CsMg4PAs2 in P4/mmm, +2% biaxial strain in the (100) plane by MACE-MPA-0 (machine-learned potential) → lowest zone-center optical phonon frequency (negative if imaginary) 18.57 1/cm